[r2SCAN+rVV10] C2O2N2Br2 (P212121): ΔEf = 0.22 eV per atom
[DFT (r2SCAN)] ZrMnCu4 (F-43m): ΔEf = -0.13 eV per atom
[r2SCAN+U+rVV10] K2MnI4 (P21/m): ΔEf = -1.31 eV per atom
[DFT (r2SCAN)] Fe2NiZn (P4mm): ΔEf = -0.06 eV per atom
[DFT (r2SCAN)] Cs2LiRhH6 (P-3m1): ΔEf = -0.48 eV per atom
[DFT (r2SCAN)] Mn (P63/mmc): ΔEf = 0.14 eV per atom [experimental value: Mn (β, P4332): formation enthalpy 2 kJ/mol, or 0.021 eV/atom (298 K)]
[DFT (r2SCAN)] Eu4Os6O19 (I23): ΔEf = -1.90 eV per atom
[DFT (r2SCAN)] Li2CeNdO2Te2 (P4mm): ΔEf = -2.43 eV per atom
[DFT (r2SCAN)] ScCo5 (F-43m): ΔEf = -0.09 eV per atom
[DFT (r2SCAN)] YCu4Sn (F-43m): ΔEf = -0.20 eV per atom
[r2SCAN+rVV10] CsAg2InBr6 (R3): ΔEf = -0.95 eV per atom
[r2SCAN+rVV10] C6H4ClCu2N5 (Cc): ΔEf = 0.02 eV per atom
[DFT (r2SCAN)] VPd8Zn2 (C2/m): ΔEf = -0.33 eV per atom
[r2SCAN+U+rVV10] MnGa2I8 (C2/m): ΔEf = -0.62 eV per atom
[DFT (r2SCAN)] Ni2IrSi (P4/mmm): ΔEf = -0.39 eV per atom
[DFT (r2SCAN)] YZrPd2 (P4/mmm): ΔEf = -0.73 eV per atom
[DFT (r2SCAN)] BaNiPtAl5 (Imm2): ΔEf = -0.67 eV per atom
[DFT (r2SCAN)] Sc2Pt2Ga (Immm): ΔEf = -1.15 eV per atom
[DFT (r2SCAN)] ZnGeF6 (Fm-3m): ΔEf = -2.62 eV per atom
[DFT (r2SCAN)] ScTiRh4Al2 (P4/mmm): ΔEf = -1.12 eV per atom
[r2SCAN+rVV10] C6H10Cu2N20 (P21/c): ΔEf = 0.24 eV per atom
[DFT (r2SCAN)] ScMg2Hf (P4mm): ΔEf = -0.03 eV per atom
[r2SCAN+U] CuFe3(PO4)4 (Pm): ΔEf = -2.04 eV per atom
[r2SCAN+rVV10] NaSrNpBr6 (P-31c): ΔEf = -2.02 eV per atom
[DFT (r2SCAN)] Y2ZnGa3 (Pmm2): ΔEf = -0.69 eV per atom
[DFT (r2SCAN)] Y2Nb2GeSi (P4mm): ΔEf = -0.74 eV per atom
[r2SCAN+rVV10] CdH2I2 (I4/mcm): ΔEf = -0.41 eV per atom
[r2SCAN+rVV10] Zn2(O2)F4 (Cm): ΔEf = -1.91 eV per atom
[r2SCAN+U+rVV10] CsMnGe2Br8 (P-1): ΔEf = -0.92 eV per atom
[r2SCAN+rVV10] C13H8N3O7Re (P-1): ΔEf = -0.47 eV per atom
[r2SCAN+rVV10] Fr2KInCl6 (Fm-3m): ΔEf = -2.04 eV per atom
[DFT (r2SCAN)] KY(CN2)2 (Pbcn): ΔEf = -0.89 eV per atom